DFT results

Calculations on substitutional Te on the C site (Te_C) in 3C-carborundum (charge state +1, 1 unpaired electron, free-carrier scattering neglected, defect concentration 1 × 10²⁰ cm⁻³) with PBEsol (partly with r2SCAN force constants) + T-matrix and Boltzmann transport (remark: the same calculation in r2SCAN missed its lab check on dopants that give free carriers; the defect's scattering is probably a little low; leaves out scattering by the defect's spin or reorientation) yield a mode-averaged phonon-defect scattering rate at ν = 2 THz of 2.5 ns⁻¹, a mode-averaged phonon-defect scattering rate at ν = 3 THz of 56 ns⁻¹, a mode-averaged phonon-defect scattering rate at ν = 4 THz of 630 ns⁻¹, a mode-averaged phonon-defect scattering rate at ν = 6 THz of 71 ns⁻¹, a mode-averaged phonon-defect scattering rate at ν = 8 THz of 120 ns⁻¹ and a mode-averaged phonon-defect scattering rate at ν = 12 THz of 120 ns⁻¹.
Calculations on the reaction MoCl5 → MoCl4* + Cl* at a full inhibitor layer of hexanethiol (bound by HexSH + OH* → C6H13S* + H2O; 4.5 per nm²) on OH-terminated amorphous Al2O3 (7.2 OH nm⁻²) (1.11 nm² supercell) with rev-vdW-DF2//r2SCAN+rVV10 (remark: not checked against measurements; a surface atom is drawn up, over an unknown barrier; one patch of a glass that a learned potential made; the slab has a lower form) yield an adsorbed-product state energy with respect to the isolated reactants of 1.10 eV.
With ωB97X-D3(BJ), we obtain for gaseous ZnCl(O2CH)⁺ (doublet, rearranged, cation of: chloro(formato)zinc) a R_Zn–Cl of 2.043 Å and a shortest Zn–O distance of 1.889 Å.
Calculations on F solute at the 52.2° asymmetric (3 -4 0)/(2 -11 10) boundary, Σ75, in FCC Cu (lowest arrangement found, 2.09 solute atoms per nm²) with LAK + Landauer transport (remark: the same calculation in r2SCAN missed its lab check on pure metals' clean boundaries; includes any change in the boundary's own structure) yield a solute-induced increase in specific grain boundary resistance of 0.141 fΩ m².
Calculations on an O atom (bonded to 4 In at 2.14 to 2.30 Å) in In2O3 in the amorphous phase (melt-quench model no. 3, without defects) with LAK on r2SCAN geometries (remark: such values missed their lab check; a learned potential made the glass) yield an oxygen-17 quadrupolar coupling C_Q of -2.28 MHz.
Calculations on Ti(N(CH3)2)(NH2) adsorbed on TiN(100) terminated by both N and Ti atoms with rev-vdW-DF2 (remark: this method missed its lab check) yield a formation energy taking Ti(s), CH4(g), NH3(g) and H2(g) as the reference states of -0.07 eV.
With transition-state theory on HSE06-D3(BJ)//r2SCAN+rVV10 with a ωB97M-V cluster correction, we obtain for the reaction Ge2H6(g) → GeH3* + GeH3* (dissociative adsorption; GeH3 goes to the Ga atom and GeH3 to the Si atom) at the two atoms of one dimer (bare Si and bare Ga) on otherwise H-covered Si(001) with a (2×1) reconstruction (2.36 nm² surface cell) (remark: r2SCAN+rVV10 missed its lab check on barriers) a lg(k/s⁻¹), adsorbed state → TS, at 800 °C of 9.2 and a lg(k/s⁻¹), adsorbed state → TS, at 1000 °C of 9.8.
With HSE06 + a hydrogenic model with r2SCAN's band mass, we obtain for substitutional Be on the In site (Be_In) in InAs (indium monoarsenide) (remark: spin-orbit coupling matters here, and is left out; this method missed its lab check) a trap level Et − Ev (−/0) of 0.02 eV and a trap depth Ec − Et (−/0) of 0.40 eV.
With r2SCAN-D4//ωB97X-D3(BJ), we obtain for the product complex of the gas-phase ligand exchange RhCp(CO)2 + AlH3 → RhH(CO)2 + AlH2Cp (spin-zero state) (remark: not checked against measurements) an enthalpy minus the summed enthalpies of the isolated reactants, all at 298 K of -105.0 kJ mol⁻¹.
Calculations on the N–Li complex (N_O–Li_Zn) in InGaZnO4 (indium gallium zinc oxide) (space group P2/m) (cation-ordered supercell, global-minimum configuration found per charge state) with DD-r2SCAN (remark: the supercell may bias an open shell's anisotropy; not checked against measurements) yield a sensitivity of the defect formation energy to biaxial tensile strain in the (001) plane, charge state -1, electron chemical potential at the VBM of -54 meV/% and a formation energy change per unit tensile strain under [100] uniaxial stress, q = -1, EF at the valence band maximum of -6 meV/%.
Calculations on SiH3 adsorbed on the Co/Si termination of CoSi2(110) with r2SCAN+rVV10//rev-vdW-DF2 (remark: the same calculation in rev-vdW-DF2 missed its lab check) yield a formation energy relative to SiH4(g) and H2(g) of -1.23 eV.
Calculations on an isolated pair of neutral Mn and Cu atoms (lowest electronic state found, classical scattering by the repulsive part of the potential, Mn striking Cu at rest, by laboratory energy) with scalar-relativistic r2SCAN (remark: not checked against measurements) yield a nuclear stopping cross section at 186 eV of 302 eV Å², a nuclear stopping cross section at 559 eV of 552 eV Å², a nuclear stopping cross section at 1865 eV of 980 eV Å² and a nuclear stopping cross section at 5594 eV of 1560 eV Å².